Within r2SCAN meta-GGA, monoclinic Ge₄O₉Rb₂ (C2/m, monoclinic) is found to have a total magnetic moment per atom of 0.00 μ_B/atom. Within HSE06 hybrid DFT, orthorhombic ClKO₄ is found to have a total magnetic moment per atom of 0.00 μ_B/atom. monoclinic KNiO₄Ru (P2₁/m, monoclinic) was studied in r²SCAN+U (remark: the magnetic order is undecided), where its total magnetic moment per atom equals 0.14 μ_B/atom. Within HSE06 hybrid DFT, double perovskite Ba₂NbO₆Y is found to have a total magnetic moment per atom of 0.00 μ_B/atom. Within r²SCAN+rVV10, KAg2NbSe4 (I-42m) is found to have a total magnetic moment per atom of 0.00 μ_B/atom. cubic Cr₃MgO₄ (P4̄3n, cubic) was studied in HSE06 hybrid DFT, where its total magnetic moment per atom equals 0.00 μ_B/atom. rhombohedral Cu₈P₇Zr₃ (R3̄m, rhombohedral) was studied in r2SCAN meta-GGA, where its total magnetic moment per atom equals 0.00 μ_B/atom. K2CoGaO4 (C2) was studied in r²SCAN+U, where its total magnetic moment per atom equals 0.00 μ_B/atom. Within r²SCAN+rVV10, Pb9C36ClF17 (P1) is found to have a total magnetic moment per atom of 0.00 μ_B/atom. wurtz-kesterite Ag₂CdS₄Sn was studied in r²SCAN+rVV10, where its total magnetic moment per atom equals 0.00 μ_B/atom. ScZnAsS (P63mc) was studied in r2SCAN meta-GGA, where its total magnetic moment per atom equals 0.00 μ_B/atom. Within r²SCAN+U, cubic AuF₆Fe (Fm3̄m, cubic) is found to have a total magnetic moment per atom of 0.38 μ_B/atom. tetragonal HfNaO₈TaW (I4̄, tetragonal) was studied in r2SCAN meta-GGA, where its total magnetic moment per atom equals 0.00 μ_B/atom. triclinic Cr₄LaMn₃O₁₂ (P1, triclinic) was studied in r²SCAN+U (remark: the magnetic order is undecided), where its total magnetic moment per atom equals 0.00 μ_B/atom. Within r2SCAN meta-GGA, hexagonal Gd₂IrRu₃ (P6₃/mmc, hexagonal) is found to have a total magnetic moment per atom of 2.18 μ_B/atom. Within r2SCAN meta-GGA, tetragonal FeH₂ (I4/mmm, tetragonal) is found to have a total magnetic moment per atom of 0.00 μ_B/atom. Within r2SCAN meta-GGA, tetragonal ordered Rb₀.₅Na₁.₅O (P4/nmm, tetragonal) is found to have a total magnetic moment per atom of 0.00 μ_B/atom. Within r²SCAN+rVV10, orthorhombic LaN (Pmmn, orthorhombic) is found to have a total magnetic moment per atom of 0.00 μ_B/atom. monoclinic FeO₆Y₂Zn (P2₁/c, monoclinic) was studied in r²SCAN+U, where its total magnetic moment per atom equals 0.40 μ_B/atom. tetragonal Cl₆CoPdTl₂ (P4/mmm, tetragonal) was studied in r²SCAN+U+rVV10, where its total magnetic moment per atom equals 0.00 μ_B/atom. cubic O₂Sn (Pa3̄, cubic) was studied in GGA-PBE, where its total magnetic moment per atom equals 0.00 μ_B/atom. Within r²SCAN+rVV10, tetragonal Cl₂F₂Sn (I4/mmm, tetragonal) is found to have a total magnetic moment per atom of 0.00 μ_B/atom. Y3NiAl2Si3 (Amm2) was studied in r2SCAN meta-GGA, where its total magnetic moment per atom equals 0.00 μ_B/atom. Within GGA-PBE, tetragonal HTeU (P4/nmm, tetragonal) is found to have a total magnetic moment per atom of 0.99 μ_B/atom. Within r2SCAN meta-GGA, SrFe2Si2 (I4/mmm) is found to have a total magnetic moment per atom of 0.00 μ_B/atom. Within GGA-PBE, rhombohedral ordered Cs₀.₅Rb₀.₅Cl (R3̄m, rhombohedral) is found to have a total magnetic moment per atom of 0.00 μ_B/atom. orthorhombic FeInO₄Zn (Imma, orthorhombic) was studied in r²SCAN+U+rVV10, where its total magnetic moment per atom equals 0.00 μ_B/atom. tetragonal KNiO₂ (I4̄2d, tetragonal) was studied in r2SCAN meta-GGA, where its total magnetic moment per atom equals 0.00 μ_B/atom. rhombohedral FeMg₂Rh₃S₈ (R3m, rhombohedral) was studied in r2SCAN meta-GGA, where its total magnetic moment per atom equals 0.00 μ_B/atom. triclinic Cl₄H₂OSe (P1, triclinic) was studied in r²SCAN+D4, where its total magnetic moment per atom equals 0.00 μ_B/atom. Within GGA-PBE, rhombohedral BiBr₆Cs₃ (R3̄c, rhombohedral) is found to have a total magnetic moment per atom of 0.00 μ_B/atom. Within r²SCAN+rVV10, Rb2ZnGeSe4 (I-42m) is found to have a total magnetic moment per atom of 0.00 μ_B/atom.